{"formula": "In2Ni3Se2 shandite", "case": "N_Se, 1 in 8", "xc": "MACE-MPA-0 (machine-learned potential)", "substitution energy [eV]": 1.57}